First-principles data

- threefold-coordinated Si with two C and one N neighbours and an unpaired dangling bond, near the nitrided SiO2/4H-SiC(11-20) interface, 0.6 Å into the 4H-SiC from interface 1, total charge 0, reaction: Si-H + HF → Si-F + H2: HSE06 (remark: one path at one site in one model; an end point may not be fully relaxed; the products have a lower arrangement; not checked against measurements) E_final − [E(isolated neutral passivated site) + E(HF, gas)] -0.27 eV
- amorphous indium-zinc oxide (1:2 In:Zn), In atom (neighbours O at 2.09, 2.09, 2.10, 2.15 and 2.33 Å; nearest metal Zn at 3.11 Å; 4.37 Å from the defect) at an O vacancy (charge +1; the missing O was bonded to 4 In; nearest metals In at 1.9 Å, In at 2.0 Å, In at 2.5 Å, Zn at 2.9 Å and In at 3.0 Å): r2SCAN (remark: a learned potential made the glass; it may ionize in a larger cell; this form is never the stable one in HSE06) s-orbital spin population in the atom's PAW sphere 0.001 electrons, p-orbital spin population in the atom's PAW sphere 0.000 electrons, d spin density integrated over the atom's PAW sphere 0.000 electrons